BiInSe [Pnma], temperature: 600, bands: hse06, carriers: electrons, doping: 19 by perturbation theory (r2SCAN) → electronic permittivity, as AMSET was given it 12.6
hexagonal BeMoN2 [P6_3mc] by an optimally tuned hybrid with spin-orbit coupling → computed band gap 1.5 eV
6R-TaS2 [R3m] by r2SCAN+rVV10 → density 7.01 g/cm³, energy above competing phases 6 meV/atom, cohesive energy 6.03 eV/atom, states at Fermi level 0.47 per eV per atom [experiment: TaS2 (hexagonal): density = 6.86 g/cm³ (298 K); TaS2 (phase not stated): cohesive energy = 5.87 eV per atom]
tetragonal LuVIr2Sb2 [I-42d], temperature: 300 by DFT (r2SCAN) → lattice thermal conductivity in its best direction at 300 K by the Boltzmann equation in r2SCAN 6.62 W/(m K), mean lattice thermal conductivity with one isotope of each element at 300 K by the Boltzmann equation in r2SCAN 6.36 W/(m K), share of the heat-carrying phonons' scattering that is by four-phonon collisions at 300 K by the Boltzmann equation in r2SCAN 4.1 %, free path beyond which half of the heat is carried at 300 K by the Boltzmann equation in r2SCAN 55.1 nm, lattice thermal conductivity along a at 300 K by the Boltzmann equation in r2SCAN 6.62 W/(m K), lattice thermal conductivity along b at 300 K by the Boltzmann equation in r2SCAN 6.62 W/(m K)
orthorhombic HfTa2O7 [Pnna] by DFT (r2SCAN) → static permittivity 29
monoclinic NaCuO [C2/m] by DFT (r2SCAN) → computed least direct gap 1.44 eV
cubic LiMnCu6 [Fm-3m] by DFT (r2SCAN) → volume 12 Å³ per atom
LaSm2Th4N7 [P63/mmc], (10-19) surface by DFT (r2SCAN) → surface energy 1.3 J/m²
cubic La2BeSiO6 [Fm-3m] by an optimally tuned hybrid with spin-orbit coupling → computed band gap 5.8 eV
orthorhombic NaInTe2 [Ibam] by r2SCAN+rVV10 → computed least direct gap 1.16 eV
tetragonal NiCu3Zn2 [P4/mmm], spin-orbit: if heavy by DFT (r2SCAN) → resistivity at 300 K of a square wire 8 nm wide in r2SCAN, with any correction for spin-orbit coupling 14.4 μΩ cm
Ti9Ge2N8 [P-3m1], (0001) surface by DFT (r2SCAN) → surface energy 1.0 J/m²
monoclinic BiInS2 [P2_1/m] by optB86b-vdW → net moment 0.0 μB per atom
α-tungsten monoboride, (001) facet by DFT (r2SCAN) → work function 4.6 eV
V3NiB5 [Cmcm] by DFT (r2SCAN) → energy of formation -0.7 eV per atom
tetragonal AgIn5Se8 [P-42m] by PBEsol, with the gap widened to HSE06's → electronic permittivity with the gap widened to HSE06's 7.1, static permittivity with the gap widened to HSE06's 10.9